First-principles data

DLPNO-CCSD(T)/CBS//B3LYP-D4 plus ωB97M-V/SMD solvation gives Al–O bond cleavage in Al(OH)2(H2O)-OAl(OH)2(H2O) (a cluster model of Al2O3) by H2O2 in aqueous solution with the reagent's O–O bond left intact (1 M etchant, 3 more waters treated explicitly, bond from the metal to the incoming group forms first) (remark: this method missed its lab check; includes the metal's uptake of water; the metal may hold too few waters; forms with a further bridge, which can be much lower, were left out) a Gibbs free energy of association of the separated reactants into the reactant complex at 25 °C of 4.4 kJ mol⁻¹, a first transition-state free energy referenced to the reactants at infinite separation (aluminum–oxygen bond formation, 25 °C) of 6.0 kJ mol⁻¹, a Gibbs free energy at 25 °C of intermediate Int1 (after the metal binds a new ligand other than water, before bond cleavage) referenced to the infinitely separated reactants of 1.7 kJ mol⁻¹, a G_rel of the 2nd TS (H transfer, 25 °C, reference: reactants at infinite separation) of 29.9 kJ mol⁻¹, a Gibbs energy of the 2nd intermediate with respect to the infinitely separated reactants at 25 °C (bond retained, new group other than water coordinated to the metal) of 11.7 kJ mol⁻¹ and a Gibbs free energy of TS3 (Al-O bond cleavage) relative to the separated reactants at 25 °C of 62.5 kJ mol⁻¹.
B2GP-PLYP-D3(BJ)//ωB97X-D3(BJ) gives the gas-phase ion-pair formation e⁻ + Nb(NtBu)(OH)3 → Nb(NtBu)(OH)2⁺ + OH⁻ + e⁻ (remark: not checked against measurements) a 0 K thermochemical threshold energy of 9.96 eV.
r2SCAN meta-GGA gives substitutional phosphorus in α-Ti (P6_3/mmc, no. 194) (remark: the same calculation in PBEsol missed its lab check) a lowest principal value of the force dipole tensor (positive when it dilates the crystal) of -7.5 eV, a median of the three elastic dipole tensor eigenvalues (positive when the crystal tends to expand) of -7.2 eV and a highest principal component of the elastic dipole tensor, P_max (positive for expansion of the host) of -7.2 eV.
rev-vdW-DF2 predicts that a (10-11)-oriented trigonal intermetallic Ni2Al3 surface (P-3m1, no. 164) (outer planes as cut: Ni/Ni/Al/Al2 at depths of 0.0/0.1/1.4/1.5 Å, axes: 4.0 × 4.0 × 4.9 Å) (remark: not checked against measurements) has a WF of 4.63 eV.
ωB97M-V//ωB97X-D3(BJ) gives the gas-phase dissociation ZrF4(OMe2)⁻ → ZrF3(OMe2)⁻ + F (remark: not checked against measurements; the ion is at best metastable; a dipole-bound anion wouldn't show in this basis) a reaction energy for dissociation at 0 K of 6.24 eV.
r2SCAN+rVV10 gives an antiparallel bilayer of ZrS2 on H-MoTe2 sliding from AbA BaC to AbA CbA stacking (anion positions in capital letters, lowest plane first, strained to remove the lattice mismatch) (remark: not checked against measurements) an in-plane lattice parameter a of 3.602 Å, a biaxial strain of the H-MoTe2 layer of 1.87 % and an ε_biax(ZrS2 layer) of -2.03 %.
HSE06 hybrid DFT predicts that tetragonal (P42/nmc) HfO2 with Lu on 12.5% of the cation sites and Ta on 12.5% of the cation sites (stress-free, one quasi-random Hf24Lu4Ta4O64 cell) (remark: not checked against measurements; the tetragonal cell is distorted, and is tetragonal only on average) has a one third of the trace of the optical dielectric tensor of 4.45.
r2SCAN meta-GGA predicts that Cl on O's site in amorphous In-Zn oxide (In:Zn = 1:1) (at an O site originally bonded to Zn at 1.95 Å, In at 2.05 Å, In at 2.11 Å, Fermi level at the conduction band minimum, against ½Cl2 and ½O2) (remark: a learned potential made the glass; not checked against measurements; one site in one model; in a larger cell the conduction band may take its electrons; includes a lasting rearrangement of the glass) has a formation energy at charge -1 of 3.67 eV.
transition-state theory on RPBE with r2SCAN+rVV10's prefactor gives a single Mo adatom on Mo(110) under 3% of biaxial tension (remark: not checked against measurements) a hopping rate per path in the easiest direction at 25 °C of 370 s⁻¹, a hopping rate per path in the easiest direction at 100 °C of 33000 s⁻¹, a hopping rate per path in the easiest direction at 250 °C of 5.4e+06 s⁻¹ and a hopping rate per path in the easiest direction at 400 °C of 9.2e+07 s⁻¹.
RPBE ΔSCF on r2SCAN+rVV10 geometries gives a surface Ru atom (bonded to 6 Al and 4 Ru, and to 2 Cl and Mo of the adsorbate; 0.4 Å above the adsorbate-free surface's top heavy atom) beside intact adsorbed MoOCl4 on bare RuAl(110) (coverage 1.00 per nm²) (remark: its lab check passed, but had no case like this; at best metastable, as a reacted form is lower) a XPS chemical shift of Ru 3d5/2 from the substrate component of 0.50 eV.
harmonic transition-state theory on rev-vdW-DF2 predicts that the reaction AlClF* → AlF* + Cl* on Al/Ir-terminated IrAl(110) (remark: this method missed its lab check on barriers) has a log10(kf/s⁻¹) at 200 °C of 8.4, a log10(kf/s⁻¹) at 300 °C of 9.2, a log10(kf/s⁻¹) at 400 °C of 9.8 and a log10 of the backward rate constant in site⁻¹ s⁻¹ at 300 °C and unit coverages of 11.0.
HISS predicts that nitrogen-site silicon in 2H-AlN (total spin moment of 3 μB in the +2 charge state and 2 μB in the +1 charge state) (remark: the spin is unsure) has an offset ΔQ of the potential energy curve minima for charge states +2 and +1 of 1.49 amu^½ Å and a maximum atomic displacement between charge states +2 and +1 of 0.15 Å.
r2SCAN meta-GGA predicts that a pair made of silicon-site boron and the oxygen vacancy in sinoite (Si2N2O) (q = +1) (remark: such values missed their lab check; the frozen core may make Si's shifts 10 to 20% too large) has a Si 2p EB(defective) − EB(pristine) in the initial-state picture for an atom 2.9 Å from the defect centre of 0.52 eV, an initial-state ΔEB(Si 2p), defective minus perfect crystal, for a single atom 3.0 Å from the defect centre (lower signed value of 2 site types there) of 0.43 eV, an initial-state chemical shift of the silicon 2p binding energy, referenced to the perfect lattice, for the atom with the higher value of 2 distinct kinds lying 3.0 Å from the centre of the defect of 0.49 eV, a Si 2p EB(defective) − EB(pristine) in the initial-state picture for an atom 3.1 Å from the defect centre of 0.45 eV, an initial-state ΔEB(Si 2p), defective minus perfect crystal, for a single atom 3.2 Å from the defect centre (lower signed value of 2 site types there) of 0.34 eV and an initial-state chemical shift of the silicon 2p binding energy, referenced to the perfect lattice, for the atom with the higher value of 2 distinct kinds lying 3.2 Å from the centre of the defect of 1.41 eV.
HSE06-D3(BJ)//r2SCAN+rVV10 gives the reaction O-H* + HfCl4 → O-HfCl3* + HCl at a full inhibitor layer of (dimethylamino)trimethylsilane (bound by SiMe3(NMe2) + H* → SiC3H9* + C2H7N; 3.9 per nm²), less one molecule per cell, on amorphous Ta2O5 with 4.7 OH per nm² (1.27 nm² cell) (remark: not checked against measurements; one patch of a glass that a learned potential made; the slab has a lower form) a saddle-point energy relative to the isolated reactants of 0.02 eV, an activation barrier from the adsorbed state of 1.03 eV, an inhibitor-induced shift in transition-state energy (inhibited minus uninhibited surface, each at its best site) of 1.58 eV, a reaction energy with the products still adsorbed, referenced to the separated reactants of -0.05 eV and a reaction energy from the separated reactants to the separated products of -0.43 eV.
ωB97M(2)//PBE0-D3(BJ) gives the gas-phase reaction WOF4(SMe2) → WOF4 + Me2S (remark: this method missed its lab check) a ΔH_diss(298 K) of the bond of 82.8 kJ mol⁻¹.
r2SCAN meta-GGA gives an extra Mg atom in OSG (SiCOH) with a CH3:Si ratio of 1:3 (charge state 0, averaged over the lowest-energy site in each cell) (remark: the glass is a bond-switching model) a q_Bader(Mg) of 1.75 e and a M_tot of 0 μB.